First-principles data

intermetallic Sr2Pb (Pnma) was studied in HSE06 with spin-orbit coupling, where its HSE06+SOC band gap equals 0.06 eV, its E_inv (HSE06, negative for inverted bands) equals 0.12 eV and its topological energy gap from the HSE06 hybrid functional equals 0.00 eV.